DFT results

HgAu2F8 in P4/mcc | r2SCAN | shear modulus: 16.1 GPa | Young's modulus: 39.6 GPa | Poisson ratio: 0.23 | density: 7.08 g/cm³ | hydrostatic bulk modulus: 22.6 GPa | universal anisotropy index: 0.34
tetragonal PdNi6Mo in P4/mmm, No. 123 | r2SCAN | shear modulus: 94.7 GPa | Young's modulus: 249 GPa | Poisson ratio: 0.31 | density: 9.91 g/cm³ | hydrostatic bulk modulus: 223 GPa | universal anisotropy index: 0.65